DFT results

r²SCAN predicts that Zr5TiIn4 (P4/mmm) has a reflectance at 450 nm of 45 %, a reflectance at 550 nm of 51 %, a reflectance at 633 nm of 49 % and a reflectance at 650 nm of 49 %.
r²SCAN shifted to the HSE06 gap with spin–orbit coupling gives NaLi2AsI6 (R3) a direct absorption onset at α = 1 μm⁻¹ of 2.80 eV, a calculated excess of the optical onset over the energy gap of 0.01 eV, a direct absorption onset at α = 10 μm⁻¹ of 2.97 eV, an optical absorption coefficient for vertical transitions at a wavelength of 589 nm of 0.00 per μm and an ideal solar cell efficiency for a 0.5 μm thick absorber with direct absorption only of 6.9 %.
r²SCAN predicts that Y2Ni3PdSi4 (P-4m2) has an interband part of Im ε(ω) at a photon energy of 0.5 eV of 35, an interband part of Im ε(ω) at a photon energy of 0.75 eV of 27, an interband part of Im ε(ω) at a photon energy of 1 eV of 23, an interband part of Im ε(ω) at a photon energy of 1.25 eV of 21, an interband part of Im ε(ω) at a photon energy of 1.5 eV of 18 and an interband part of Im ε(ω) at a photon energy of 2 eV of 12.
r²SCAN predicts that SrCu2Si2 (I4/mmm) has an ε′(633 nm) of 0.66 and an imaginary part of the dielectric constant at a wavelength of 633 nm of 8.2.
r²SCAN+rVV10 gives BaSrCuTe3 (Cmcm) a Ba 5d partial density of states at the Fermi level per eV per Ba atom of 0.10, a Sr 4d partial density of states at the Fermi level per eV per Sr atom of 0.13, a Cu 3d partial density of states at the Fermi level per eV per Cu atom of 0.49, a Te 5s partial density of states at the Fermi level per eV per Te atom of 0.007 and a Te 5p partial density of states at the Fermi level per eV per Te atom of 0.75.
r²SCAN+rVV10 predicts that K2BaCdP2 (Pmc21) has an electron effective mass mn* (density of states) of 0.19 m_0, a conduction-band effective DOS at 300 K of 2.1e+18 per cm³, an energy offset of the second conduction band from the first of 1.08 eV, a hole effective mass mp* of 1.2 m_0, a hole density-of-states effective mass of 1.8 m_0 and a VB effective density of states at 300 K of 5.9e+19 per cm³.
r²SCAN gives Hf3AuIn2 (P4/mmm) a bare conduction-electron plasma energy Ep of 4.49 eV, an unscreened plasma energy (minimum over polarisation directions) of 3.98 eV, a lowest-energy plasmon of 13.85 eV, a Q_LSP (−ε′/ε″) at 633 nm of 0.03, a solar absorptance at zero transmittance of 43 % and a visible transmittance T_vis at a film thickness of 10 nm of 32 %.
r²SCAN predicts that Cd3GeO5 (P4/nmm) has an electron effective mass mn* (density of states) of 0.21 m_0, a conduction-band effective DOS at 300 K of 2.5e+18 per cm³, an energy offset of the second conduction band from the first of 3.64 eV, a hole effective mass mp* of 1.8 m_0, a hole density-of-states effective mass of 3.0 m_0 and a VB effective density of states at 300 K of 1.3e+20 per cm³.